{"compound": "triclinic Ba₂Fe₇O₁₈", "space_group": "P1̄, No. 2", "method": "r2SCAN+U", "hole effective mass along a direction 4° from [101] [m_0]": 0.73, "hole effective mass at 19° from the normal to the ac plane [m_0]": 1.4, "hole effective mass along a direction 13° from [11̄1̄] [m_0]": 12}
{"compound": "orthorhombic NaAgMoO₄", "space_group": "Pnma, No. 62", "method": "DFT (r2SCAN)", "mh* (∥ b) [m_0]": 1.5, "effective mass of holes in the a direction [m_0]": 5.5, "effective hole mass along the crystallographic c axis [m_0]": 7.6}
{"compound": "monoclinic CaIn₂I₂Br₂", "space_group": "C2/m, No. 12", "method": "r2SCAN+rVV10", "hole effective mass mh* at 3° from [100] [m_0]": 0.77, "mh* (∥ b) [m_0]": 1.3, "hole effective mass mh* at 3° from the (001) normal [m_0]": 2.3}
{"compound": "monoclinic Ba₂Fe₂Ti₄O₁₃", "space_group": "C2/m, No. 12", "method": "r2SCAN+U", "hole effective mass mh* at 3° from the (001) normal [m_0]": 2.0, "hole effective mass mh* at 3° from [100] [m_0]": 16, "mh* (∥ b) [m_0]": 36}
{"compound": "triclinic LiFeV(P₂O₇)₂", "space_group": "P1, No. 1", "method": "r2SCAN+U", "hole effective mass at 11° from the normal to the bc plane [m_0]": 12, "effective hole mass along a direction 11 degrees from the crystallographic b axis [m_0]": 29}
{"compound": "SrLa2Se4", "space_group": "I-42d", "method": "r2SCAN+rVV10", "in-plane (ab) hole effective mass [m_0]": 0.63, "effective hole mass along the crystallographic c axis [m_0]": 6.8}
{"compound": "orthorhombic Sr₅Ga₂P₆", "space_group": "Pbam, No. 55", "method": "r2SCAN+rVV10", "effective hole mass along the crystallographic c axis [m_0]": 0.26, "mh* (∥ b) [m_0]": 2.1}
{"compound": "trigonal K₂ThSb₂O₆", "space_group": "P3̄m1, No. 164", "method": "r2SCAN+rVV10", "in-plane (ab) hole effective mass [m_0]": 3.4, "effective hole mass along the crystallographic c axis [m_0]": 1.7}
{"compound": "monoclinic AcInO₂Se", "space_group": "P2₁/m, No. 11", "method": "DFT (r2SCAN)", "mh* (∥ b) [m_0]": 0.58, "hole effective mass at 22° from the normal to the bc plane [m_0]": 3.9, "hole effective mass along a direction 17° from [101̄] [m_0]": 14}
{"compound": "K2ThP2", "space_group": "P-3m1", "method": "r2SCAN+rVV10", "in-plane (ab) hole effective mass [m_0]": 1.1, "effective hole mass along the crystallographic c axis [m_0]": 8.5}
{"compound": "monoclinic CsUO₃F", "space_group": "P2₁/m, No. 11", "method": "DFT (r2SCAN)", "mh* (∥ b) [m_0]": 3.2, "effective mass of holes in the a direction [m_0]": 6.4}
{"compound": "La3NSe3", "space_group": "C2/m", "method": "r2SCAN+rVV10", "hole effective mass along a direction 9° from [101̄] [m_0]": 2.0, "hole effective mass along a direction 15° from [101] [m_0]": 5.5, "mh* (∥ b) [m_0]": 8.4}
{"compound": "CuScTe2", "space_group": "R3m", "method": "r2SCAN+rVV10", "in-plane (ab) hole effective mass [m_0]": 0.26, "effective hole mass along the crystallographic c axis [m_0]": 0.56}
{"compound": "orthorhombic La₂YTaO₇", "space_group": "Cmcm, No. 63", "method": "DFT (r2SCAN)", "effective mass of holes in the a direction [m_0]": 1.4, "mh* (∥ b) [m_0]": 3.7, "effective hole mass along the crystallographic c axis [m_0]": 6.9}
{"compound": "rhombohedral CsRbGa₂Br₈", "space_group": "R3̄, No. 148", "method": "r2SCAN+rVV10", "in-plane (ab) hole effective mass [m_0]": 7.5, "effective hole mass along the crystallographic c axis [m_0]": 6.8}
{"compound": "monoclinic BaAgMgF₆", "space_group": "C2/m, No. 12", "method": "DFT (r2SCAN)", "mh* (∥ b) [m_0]": 6.1, "effective mass of holes in the a direction [m_0]": 12}
{"compound": "monoclinic CsLiCaCl₄", "space_group": "P2₁/m, No. 11", "method": "r2SCAN+rVV10", "mh* (∥ b) [m_0]": 0.90, "hole effective mass mh* at 2° from [100] [m_0]": 14}
{"compound": "monoclinic BaAs₂O₆", "space_group": "C2/c, No. 15", "method": "DFT (r2SCAN)", "hole effective mass mh* at 7° from the (001) normal [m_0]": 1.0, "hole effective mass mh* at 7° from [100] [m_0]": 8.7}
{"compound": "trigonal CsPr(SeO₄)₂", "space_group": "P3̄, No. 147", "method": "DFT (r2SCAN)", "in-plane (ab) hole effective mass [m_0]": 6.1, "effective hole mass along the crystallographic c axis [m_0]": 6.4}
{"compound": "rhombohedral Ba₂SrZn₃F₁₂", "space_group": "R3̄m, No. 166", "method": "DFT (r2SCAN)", "in-plane (ab) hole effective mass [m_0]": 1.5}
{"compound": "triclinic Bi₆ZnO₄(AsO₄)₄", "space_group": "P1, No. 1", "method": "DFT (r2SCAN)", "hole effective mass along a direction 20° from [111] [m_0]": 5.5, "hole effective mass along a direction 12° from [11̄1] [m_0]": 8.3, "hole effective mass along a direction 18° from [101̄] [m_0]": 18}
{"compound": "CaGaO(BO3)", "space_group": "Ccc2", "method": "DFT (r2SCAN)", "effective hole mass along the crystallographic c axis [m_0]": 9.2, "effective mass of holes in the a direction [m_0]": 23, "mh* (∥ b) [m_0]": 40}
{"compound": "trigonal Na₂IrAgH₆", "space_group": "P3̄m1, No. 164", "method": "DFT (r2SCAN)", "in-plane (ab) hole effective mass [m_0]": 2.2, "effective hole mass along the crystallographic c axis [m_0]": 0.88}
{"compound": "triclinic AgTcH₂Cl₈", "space_group": "P1̄, No. 2", "method": "r2SCAN+rVV10", "hole effective mass mh* at 11° from the (001) normal [m_0]": 2.2, "hole effective mass mh* at 14° from [100] [m_0]": 5.6, "hole effective mass at 8° from the normal to the ac plane [m_0]": 9.1}